At the TPSS level, monoclinic NbTaSr2O7 in Cm (remark: doubtful: it includes the strain energy of another functional's geometry) shows an energy of mixing from Sr2Nb2O7 and Sr2Ta2O7 in the C2/m structure of 0.064 meV/atom.